Computed values

r2SCAN+rVV10 with HSE06 band edges run on PrOBr (space group P4/nmm, no. 129), selenium incorporated on the bromine sublattice (remark: 4f levels left out) finished: (3+/2+) thermodynamic transition level above the valence band edge = 0.07 eV, (3+/2+) thermodynamic transition level below the conduction band edge = 5.46 eV, (2+/+) thermodynamic transition level above the valence band edge = 0.34 eV, (2+/+) thermodynamic transition level below the conduction band edge = 5.19 eV, (+/0) thermodynamic transition level above the valence band edge = 0.82 eV, (+/0) thermodynamic transition level below the conduction band edge = 4.70 eV
HSE06 run on Tc3Se4I (space group P21/c, no. 14), hydrogen interstitial defect finished: (+/0) thermodynamic transition level above the valence band edge = 1.14 eV, (+/0) thermodynamic transition level below the conduction band edge = 0.31 eV, (0/−) thermodynamic transition level above the valence band edge = 1.42 eV, (0/−) thermodynamic transition level below the conduction band edge = 0.03 eV